{"compound": "silicon-I", "system": "complex formed by substitutional Ge and interstitial Si, charge +1, spin 1/2, about Cs symmetry, nucleus: Si with 6 Si at 2.41 to 2.53 Å, part of the defect and with the most spin", "method": "r2SCAN on HSE06 geometries", "remark": "this charge is never the stable one", "N↑ − N↓ in the atom's Voronoi cell [electrons]": 0.235}
{"compound": "4H-silicon carbide", "space_group": "P63mc", "system": "interstitial Si, 4H polytype, charge -1, spin 1/2, about C1 symmetry, nucleus: Si with 4 C at 1.79 to 1.89 Å, 2.82 Å from the atom with the most spin", "method": "r2SCAN on HSE06 geometries", "remark": "this charge is never the stable one", "N↑ − N↓ in the atom's Voronoi cell [electrons]": 0.014}
{"compound": "monoclinic hafnium oxide", "space_group": "P21/c", "system": "complex formed by F on the O site and an interstitial F atom, charge -1, spin 1/2, on the O site with 3 Hf at a mean 2.08 Å, about C1 symmetry, nucleus: Hf with 7 O at 2.07 to 2.30 Å, 3.27 Å from the atom with the most spin", "method": "PBEsol on HSE06 geometries", "N↑ − N↓ in the atom's Voronoi cell [electrons]": 0.161}
{"compound": "beta-silicon nitride", "system": "complex formed by an interstitial H atom and an interstitial O atom, charge 0, spin 1/2, about C1 symmetry, nucleus: Si with 4 N at 1.71 to 1.75 Å, 2.94 Å from the atom with the most spin", "method": "HSE", "remark": "this charge is never the stable one", "N↑ − N↓ in the atom's Voronoi cell [electrons]": 0.002, "atomic s spin population ρ_s (PAW sphere) [electrons]": -0.001, "p-projected spin magnetization within the atom's PAW sphere [electrons]": -0.002, "d contribution to the site's PAW-sphere spin magnetisation [electrons]": 0.002}
{"compound": "alpha-quartz silica", "space_group": "P3221", "system": "complex formed by Mg on the Si site and an O monovacancy, charge +1, spin 1/2, about C1 symmetry, nucleus: Si with 4 O at 1.59 to 1.67 Å, 1.67 Å from the atom with the most spin", "method": "HSE", "remark": "HSE06, which gave the structure, may spread the hole too far", "N↑ − N↓ in the atom's Voronoi cell [electrons]": -0.010, "atomic s spin population ρ_s (PAW sphere) [electrons]": -0.004, "p-projected spin magnetization within the atom's PAW sphere [electrons]": -0.010, "d contribution to the site's PAW-sphere spin magnetisation [electrons]": -0.001}